Calculated properties

[r2SCAN+rVV10] Sc5O6 (C2/m), (001) surface: WF = 3.33 eV
[r2SCAN+rVV10] rhombohedral Sb14Te13S8 (#148): minimum swap energy ΔE_swap over pairs of unlike atoms = 0.93 eV
[r2SCAN meta-GGA] monoclinic AgIrTe4 (#14): average volume per atom = 25.6 Å³ per atom
[r2SCAN meta-GGA] AuCu3-type ScIn3(111) surface (#221): WF = 4.09 eV